compound; space group; functional; remark; net moment [μB per atom]
erbium iron germanide (ErFe3Ge2); P6/mmm; r²SCAN; 4f moments left out; 0.0